Calculated properties

At the DFT-HSE06 level, a substitutional Mo dopant in Ge (1 out of 54) shows a net spin magnetic moment per cell of 2 μ_B and a largest single-site spin moment (m_max) of 1.517 μ_B.
According to r²SCAN+D3(BJ), a neutral missing Cd atom in CsNiCl3-type CsCdBr3 (cell size N_atoms = 30) has a net spin magnetic moment per cell of 1.997 μ_B and a largest single-site spin moment (m_max) of 0.164 μ_B.